1. YSbV2O8 [I-4m2]: DFT (PBEsol) mean electron mass 1.44 m_e
2. Cs2SnH6 [Fm-3m, cubic]: r2SCAN meta-GGA mean electron mass 0.42 m_e
3. ordered Li3Sb0.75As0.25 [Pm-3m, cubic]: DFT (PBEsol) mean electron mass 0.36 m_e
4. AlInGaBAs4 [Pm, monoclinic]: r2SCAN meta-GGA mean electron mass 0.21 m_e
5. LaAt3 [Cmcm, orthorhombic]: HSE06+D3(BJ) mean electron mass 1.17 m_e
6. LiAgSO4 [I-4, tetragonal]: r2SCAN meta-GGA mean electron mass 0.63 m_e
7. Sc3In3GaN7 [R3m, rhombohedral]: DFT (PBEsol) mean electron mass 0.41 m_e
8. BaNb2O6 [C2/m]: r2SCAN meta-GGA mean electron mass 1.10 m_e
9. Ba2LaAuO6 [Fm-3m, cubic]: r2SCAN meta-GGA (remark: doubtful) mean electron mass 0.42 m_e
10. MgGeN2 (magnesium germanium nitride) [R-3m, rhombohedral]: SOGGA (remark: doubtful: the gap is so narrow that the bands may be inverted) mean electron mass 0.17 m_e
11. B7N4As3 [I-4m2]: GFN1-xTB (tight binding) mean electron mass 0.84 m_e
12. In6AsP3Sb2 [P1, triclinic]: LMBJ mean electron mass 0.06 m_e
13. NaRbBi2O4 [C2]: DFT (PBEsol) mean electron mass 0.56 m_e
14. Cu2CdSiS2Se2 [Fmm2, orthorhombic]: DFT (PBEsol) mean electron mass 0.13 m_e
15. Cs3AgAuI [I4/mmm]: DFT (PBEsol) mean electron mass 0.32 m_e
16. Sn3SSe5 [P3m1, trigonal]: GLLB-SC mean electron mass 0.36 m_e
17. In2Al3As4Bi [R3m, rhombohedral]: TASK mean electron mass 0.09 m_e
18. Zn7SeS5Te [Cm, monoclinic]: PBEsol+D3(BJ) mean electron mass 0.14 m_e
19. Cs3Au2Br [Immm, orthorhombic]: DFT (PBEsol) mean electron mass 0.48 m_e
20. SrCaS6 [P-4]: r2SCAN+D3(BJ) mean electron mass 0.61 m_e
21. MgIn2S4 (magnesium indium sulfide) [I-42m, tetragonal]: DFT (PBEsol) mean electron mass 0.20 m_e
22. Na2OsZnC6N6 [Fm-3m, cubic]: r2SCAN meta-GGA mean electron mass 0.72 m_e
23. BaAu2SnS4 [I222, orthorhombic]: r2SCAN meta-GGA mean electron mass 0.41 m_e
24. Mg2InNbO6 [R3]: r2SCAN-L mean electron mass 1.29 m_e